First-principles data

Calculations on PdIr2F9 [P321] with DFT-r2SCAN yield a Pd 4d PDOS per atom integrated over occupied states of 8.3, a centre of gravity of the occupied Pd 4d states with respect to the Fermi energy of -2.14 eV, an Ir 5d PDOS per atom integrated over occupied states of 6.7, a centre of gravity of the occupied Ir 5d states with respect to the Fermi energy of -2.80 eV, a F 2p PDOS per atom integrated over occupied states of 5.5 and a centre of gravity of the occupied F 2p states with respect to the Fermi energy of -5.28 eV.

Calculations on La6CN3F2 [C2/m] with DFT-r2SCAN yield a La 5d PDOS per atom integrated over occupied states of 1.7, a centre of gravity of the occupied La 5d states with respect to the Fermi energy of -2.32 eV, a La 4f PDOS per atom integrated over occupied states of 0.2, a centre of gravity of the occupied La 4f states with respect to the Fermi energy of -2.27 eV, a C 2p PDOS per atom integrated over occupied states of 3.1 and a centre of gravity of the occupied C 2p states with respect to the Fermi energy of -1.52 eV.

Calculations on Ho₄Ir₇Ge₆ (holmium iridium germanide) [Im3̄m, #229] with DFT-r2SCAN yield a Ho 5d PDOS per atom integrated over occupied states of 2.2, a centre of gravity of the occupied Ho 5d states with respect to the Fermi energy of -3.57 eV, an Ir 5d PDOS per atom integrated over occupied states of 8.0, a centre of gravity of the occupied Ir 5d states with respect to the Fermi energy of -3.02 eV, a Ge 4s PDOS per atom integrated over occupied states of 1.3 and a centre of gravity of the occupied Ge 4s states with respect to the Fermi energy of -9.48 eV.

With DFT-r2SCAN, we obtain for Co₁₃Pt₃ intermetallic [P6̄m2, #187] a Co 3d PDOS per atom integrated over occupied states of 7.7, a centre of gravity of the occupied Co 3d states with respect to the Fermi energy of -2.82 eV, a Pt 5d PDOS per atom integrated over occupied states of 9.0 and a centre of gravity of the occupied Pt 5d states with respect to the Fermi energy of -4.19 eV.

With DFT-r2SCAN, we obtain for NpPd2Au3 [Imm2] a Np 6d PDOS per atom integrated over occupied states of 2.3, a centre of gravity of the occupied Np 6d states with respect to the Fermi energy of -3.46 eV, a Np 5f PDOS per atom integrated over occupied states of 4.2, a centre of gravity of the occupied Np 5f states with respect to the Fermi energy of -0.84 eV, a Pd 4d PDOS per atom integrated over occupied states of 9.4 and a centre of gravity of the occupied Pd 4d states with respect to the Fermi energy of -2.72 eV.

With DFT-r2SCAN, we obtain for NaLi₂Sb (sodium lithium antimonide) [Fm3̄m, #225] a Sb 5s PDOS per atom integrated over occupied states of 1.7, a barycentre of the filled part of the Sb 5s band referenced to the valence band edge Ev of -8.61 eV, a Sb 5p PDOS per atom integrated over occupied states of 4.9 and a barycentre of the filled part of the Sb 5p band referenced to the valence band edge Ev of -1.74 eV.

Calculations on Ba2Zn4In3Sn [P-4m2] with DFT-r2SCAN yield a Ba 5p PDOS per atom integrated over occupied states of 6.0, a centre of gravity of the occupied Ba 5p states with respect to the Fermi energy of -13.64 eV, a Zn 3d PDOS per atom integrated over occupied states of 10, a centre of gravity of the occupied Zn 3d states with respect to the Fermi energy of -7.37 eV, an In 5s PDOS per atom integrated over occupied states of 1.6 and a centre of gravity of the occupied In 5s states with respect to the Fermi energy of -5.39 eV.

With r2SCAN+rVV10, we obtain for SbClF₈ [P1̄, #2] a F 2p PDOS per atom integrated over occupied states of 5.5 and a barycentre of the filled part of the F 2p band referenced to the valence band edge Ev of -2.30 eV.

With DFT-r2SCAN, we obtain for TiFe₂Al₅ intermetallic [I4/mmm, #139] a Ti 3d PDOS per atom integrated over occupied states of 3.2, a centre of gravity of the occupied Ti 3d states with respect to the Fermi energy of -1.92 eV, a Fe 3d PDOS per atom integrated over occupied states of 6.8, a centre of gravity of the occupied Fe 3d states with respect to the Fermi energy of -2.93 eV, an Al 3p PDOS per atom integrated over occupied states of 2.3 and a centre of gravity of the occupied Al 3p states with respect to the Fermi energy of -4.16 eV.

Calculations on LaCu₆Ga₄ intermetallic [P6̄m2, #187] with DFT-r2SCAN yield a Ga 4s PDOS per atom integrated over occupied states of 1.3, a centre of gravity of the occupied Ga 4s states with respect to the Fermi energy of -6.66 eV, a Ga 4p PDOS per atom integrated over occupied states of 2.6 and a centre of gravity of the occupied Ga 4p states with respect to the Fermi energy of -3.28 eV.

With DFT-r2SCAN, we obtain for Cs2TiO2S [Cmcm] a S 3p PDOS per atom integrated over occupied states of 5.1 and a barycentre of the filled part of the S 3p band referenced to the valence band edge Ev of -0.90 eV.

With DFT-r2SCAN, we obtain for Au₈InAl₂ intermetallic [C2/m, #12] an Au 5d PDOS per atom integrated over occupied states of 9.7, a centre of gravity of the occupied Au 5d states with respect to the Fermi energy of -5.06 eV, an In 5s PDOS per atom integrated over occupied states of 1.4, a centre of gravity of the occupied In 5s states with respect to the Fermi energy of -5.96 eV, an In 5p PDOS per atom integrated over occupied states of 2.4 and a centre of gravity of the occupied In 5p states with respect to the Fermi energy of -4.00 eV.

Calculations on TlYSnBr₆ (thallium yttrium tin bromide) [P3̄1c, #163] with r2SCAN+rVV10 yield a Tl 6s PDOS per atom integrated over occupied states of 2.0, a barycentre of the filled part of the Tl 6s band referenced to the valence band edge Ev of -3.88 eV, a Tl 6p PDOS per atom integrated over occupied states of 0.8, an Y 4d PDOS per atom integrated over occupied states of 1.7, a Sn 5s PDOS per atom integrated over occupied states of 2.0 and a barycentre of the filled part of the Sn 5s band referenced to the valence band edge Ev of -4.90 eV.

Calculations on Ca₆Ge₂NS [P2₁/c, #14] with r2SCAN+rVV10 yield a S 3p PDOS per atom integrated over occupied states of 5.4 and a centre of gravity of the occupied S 3p states with respect to the Fermi energy of -3.59 eV.

With r2SCAN+U, we obtain for TlSr2MnO5 [P4/mmm] an O 2p PDOS per atom integrated over occupied states of 5.1 and a barycentre of the filled part of the O 2p band referenced to the valence band edge Ev of -2.32 eV.

With r2SCAN+rVV10, we obtain for AuVO₄ (gold vanadium oxide) [Cc, #9] an Au 5d PDOS per atom integrated over occupied states of 8.7, a barycentre of the filled part of the Au 5d band referenced to the valence band edge Ev of -3.46 eV, a V 3d PDOS per atom integrated over occupied states of 3.0, a barycentre of the filled part of the V 3d band referenced to the valence band edge Ev of -3.38 eV, an O 2p PDOS per atom integrated over occupied states of 4.7 and a barycentre of the filled part of the O 2p band referenced to the valence band edge Ev of -2.71 eV.

With r2SCAN+rVV10, we obtain for Cs₃Bi₂ScS₆ (cesium bismuth scandium sulfide) [C2/m, #12] a S 3p PDOS per atom integrated over occupied states of 4.9 and a barycentre of the filled part of the S 3p band referenced to the valence band edge Ev of -1.84 eV.

Calculations on Sr3Be2O5 [P21/c] with DFT-r2SCAN yield an O 2p PDOS per atom integrated over occupied states of 5.2 and a barycentre of the filled part of the O 2p band referenced to the valence band edge Ev of -1.30 eV.

With r2SCAN+rVV10, we obtain for Ag3NbTe4 [P-43m] a Te 5p PDOS per atom integrated over occupied states of 4.4 and a barycentre of the filled part of the Te 5p band referenced to the valence band edge Ev of -2.58 eV.

With DFT-r2SCAN, we obtain for NaAm(CO₃)₂ [Pmc2₁, #26] an O 2p PDOS per atom integrated over occupied states of 4.7 and a barycentre of the filled part of the O 2p band referenced to the valence band edge Ev of -4.52 eV.

Calculations on SrLaFeVO₆ [P1, #1] with r2SCAN+U yield a V 3d PDOS per atom integrated over occupied states of 2.9, a barycentre of the filled part of the V 3d band referenced to the valence band edge Ev of -3.75 eV, an O 2p PDOS per atom integrated over occupied states of 5.0 and a barycentre of the filled part of the O 2p band referenced to the valence band edge Ev of -3.53 eV.

With DFT-r2SCAN, we obtain for PtSi₄P₄ [P1, #1] a Pt 5d PDOS per atom integrated over occupied states of 8.8, a barycentre of the filled part of the Pt 5d band referenced to the valence band edge Ev of -4.83 eV, a Si 3p PDOS per atom integrated over occupied states of 2.5, a P 3p PDOS per atom integrated over occupied states of 3.6 and a barycentre of the filled part of the P 3p band referenced to the valence band edge Ev of -5.06 eV.

With r2SCAN+U, we obtain for Rb₂Cu₃CrF₁₂ (rubidium copper chromium fluoride) [C2/m, #12] a F 2p PDOS per atom integrated over occupied states of 5.7 and a barycentre of the filled part of the F 2p band referenced to the valence band edge Ev of -3.04 eV.

Calculations on Ba2PbNpO6 [C2/m] with r2SCAN+U yield a Np 6d PDOS per atom integrated over occupied states of 1.8, a barycentre of the filled part of the Np 6d band referenced to the valence band edge Ev of -3.60 eV, a Np 5f PDOS per atom integrated over occupied states of 3.6, a barycentre of the filled part of the Np 5f band referenced to the valence band edge Ev of -1.85 eV, an O 2p PDOS per atom integrated over occupied states of 4.8 and a barycentre of the filled part of the O 2p band referenced to the valence band edge Ev of -2.51 eV.